With r2SCAN, we obtain for Cu_Sc in AlSc (Pm-3m, #221) (remark: not checked against measurements; may not be converged with the cell's size) a solution energy of Cu relative to bulk Cu and bulk Sc of 0.86 eV. With r2SCAN+rVV10, we obtain for one Ne atom in amorphous phase of LaAlO3 (at one cell's lowest site, centred 2.5 Å from the nearest atom of the undisturbed glass, closest contact Ne to O 2.64 Å) (remark: not checked against measurements; a learned potential made the glass; a structure isn't fully relaxed; a lower site may be missing) an incorporation energy relative to the isolated gas species (negative if bound) of 0.28 eV and a zero-point energy correction to the solution energy of 0.03 eV. With r2SCAN+rVV10 on r2SCAN geometries, we obtain for amorphous SiOCN with 11% H and one added Ni atom (charge +1, Fermi level at mid-gap, mean over cells' lowest sites) (remark: not checked against measurements; the glass is a bond-switching model) an E_sol vs. bulk Ni of 2.37 eV and an E_sol (ref. free Ni atom) of -2.48 eV. Calculations on Mg_Mo in MoN (molybdenum mononitride) (Pnma, #62) with PBEsol on r2SCAN geometries (remark: not checked against measurements; the perfect host can distort, which makes this less sure) yield a solution energy of Mg relative to bulk Mg and bulk Mo of -0.54 eV. Calculations on Ru_Si in NiSi2 (nickel disilicide) (Fm-3m, #225) (rich limits set by the pure elements or spontaneous vacancies, ignoring other compounds) with optB86b-vdW on r2SCAN geometries (remark: not checked against measurements) yield a Ru impurity formation energy in the Ni-rich limit, referenced to bulk Ru of -0.42 eV and a Ru impurity formation energy in the Si-rich limit, referenced to bulk Ru of 0.07 eV. With PBEsol on r2SCAN geometries, we obtain for an interstitial metal impurity, Zn, in hydrogenated amorphous Si with 10 at.% H (charge 0, mean over cells' lowest sites) (remark: not checked against measurements; a learned potential made the glass; the glass settled further in some cells) an E_sol vs. bulk Zn of -0.13 eV and an E_sol (ref. free Zn atom) of -1.71 eV. With RPBE on r2SCAN geometries, we obtain for Sb_Si in IrSi (iridium monosilicide) (Pnma, #62) (remark: not checked against measurements) a solution energy of Sb relative to bulk Sb and bulk Si of 1.44 eV. With r2SCAN, we obtain for interstitial O in NbN (P-6m2) (most stable site, O next to 3 Nb and 6 N, O taken from H2O with release of H2) (remark: not checked against measurements) a solution energy without ZPE correction of 2.65 eV and a solution energy E_sol including zero-point energy of 2.47 eV. With DD-PBE0 on r2SCAN geometries, we obtain for an extra Ni atom in borophosphosilicate glass with 3 B and 2 P per 14 Si (charge 0, mean over cells' lowest sites) (remark: not checked against measurements; the glass is a bond-switching model; an electronic state is unsure; this method may prefer other sites) an E_sol (ref. free Ni atom) of -0.85 eV. Calculations on Co_Ti in TiSi2 (titanium disilicide) (Cmcm, #63) (rich limits set by the pure elements or spontaneous vacancies, ignoring other compounds) with r2SCAN (remark: not checked against measurements) yield a Co impurity formation energy in the Ti-rich limit, referenced to bulk Co of 2.47 eV and a Co impurity formation energy in the Si-rich limit, referenced to bulk Co of 1.06 eV. With RPBE on r2SCAN geometries, we obtain for Pt_Si in Ni2Si (dinickel silicide) (Pnma, #62) (remark: not checked against measurements) a solution energy of Pt relative to bulk Pt and bulk Si of 1.64 eV. With RPBE on rescaled r2SCAN geometries, we obtain for S_i in ZrSi2 (zirconium disilicide) (Cmcm, #63) (most stable site, S taken from S2 gas) (remark: not checked against measurements) a solution energy without ZPE correction of 2.77 eV and an energy of solution corrected for zero-point vibrations using r2SCAN frequencies of 2.79 eV.